Task: estimate the DFT-PBEsol result for omeiite (OsAs2) [Pnnm, no. 58] (+1.5% biaxial strain in (010), no Poisson relaxation).
Answer: average electron effective mass 0.30 mₑ